First-principles data

Crystal & Case & Method & Remark & Cation ⟨q$_{Bader}$⟩ in cation layer 1 [e] & Cation ⟨q$_{Bader}$⟩ in cation layer 2 [e] & Cation ⟨q$_{Bader}$⟩ in cation layer 3 [e] & Cation ⟨q$_{Bader}$⟩ in cation layer 4 [e] & Cation ⟨q$_{Bader}$⟩ in cation layer 5 [e] & Cation ⟨q$_{Bader}$⟩ in cation layer 6 [e] \\
\hline
MFM capacitor at V = 0 (film: Pca21 ZrO$_{2}$ (111), both electrodes: Ru (0001)) & 6 cation planes thick, hcp Ru strained to fit the film, abrupt single-domain model, polarization counted from cubic fluorite, polarized from bottom to top, with one O vacancy just above cation plane 4 from the bottom (by its place in the cubic fluorite), on a site that is threefold in the bulk, one per 46 Å², neutral cell, planes counted from the interface that the polarization points away from & r²SCAN+rVV10 & not checked against measurements & 2.57 & 2.68 & 2.68 & 2.57 & 2.65 & 2.47 \\